First-principles data

We ran HSE06 on Re on Ge's site in alpha-GeSe (space group Pnma) (remark: this charge state isn't settled) and found that its nearest-neighbour Re–Ge distance, charge state -2 is 2.41 Å and its Re off-site displacement, q = -2 is 0.96 Å.